Calculated properties

Calculations on Al3RuO6 (C2, no. 5) with HSE06 yield a bulk modulus K at the HSE06 level of 262 GPa, a shear modulus (HSE06) of 152 GPa and a Young's modulus E from the HSE06 hybrid functional of 383 GPa.
Calculations on Zn2Be8Se7S3 (P1, no. 1) with r2SCAN+rVV10, without spin-orbit coupling, at 300 K yield an electron density-of-states effective mass of 2.18 mₑ and a density of states effective mass of holes mdh of 1.33 mₑ.